Calculations on an O atom (neighbours Zn at 1.97 Å (which has 4 O), Zn at 2.01 Å (4 O), In at 2.15 Å (6 O), Zn at 2.20 Å (4 O); 3.18 Å from the defect) at an O vacancy (charge 0; the missing O was bonded to 2 In and 2 Zn; nearest metals In at 1.7 Å, Zn at 2.1 Å, Zn at 2.4 Å, In at 2.6 Å and Zn at 3.2 Å) in amorphous indium zinc oxide with an atomic In:Zn ratio of 1:2 (1 eV smearing, energy calibration from the experimental ZnO peak position) with r2SCAN with half a core hole (remark: such values missed their lab check; a learned potential made the glass; it may ionize in a larger cell) yield a location of the 5th of 5 maxima in the O K-edge absorption cross-section of 543.4 eV.